Simulation summary

Pt4Au5 [I4/mmm], (110) surface, 18.1 Å film; SG4; electron work function: 5.54 eV
Ag3Ti2(110) surface [P4/nmm], 9.4 Å film; DFT-LDA; electron work function: 4.70 eV
CNTa2(11-20) surface [P-6m2], 5.9 Å film; r2SCAN meta-GGA; electron work function: 4.49 eV
Ba4CaZn, (101) film, about 8 Å thick (on the ordered crystal's own axes), with Sr for the outermost Ba; PBEsol+D3(BJ); electron work function: 2.51 eV
AuPd3Zn4(110) surface [P4/mmm], 4.1 Å film; vdW-DF2; electron work function: 4.47 eV
Mn3Rh, (111) film, about 8 Å thick; rVV10; electron work function: 5.24 eV
Ge2NiPd(010) surface [P2_1/m], 5.3 Å film; r2SCAN meta-GGA; electron work function: 4.49 eV
Ti5WCo4 [P4/mmm], (101) surface, 11.8 Å film; r2SCAN meta-GGA; electron work function: 4.13 eV
RuV3(001) surface [Cmcm], 10.4 Å film; vdW-DF3-opt1; electron work function: 4.80 eV
GaHf4InN2(11-20) surface [P-6m2], 6.4 Å film; DFT (PBEsol); electron work function: 3.41 eV
ClCuI(010) surface [P-1], 11.7 Å film; HSE06 hybrid DFT; electron work function: 6.79 eV
TaNb2Ge2 [P4/mbm], (100) surface, 10.2 Å film; r2SCAN meta-GGA; electron work function: 4.30 eV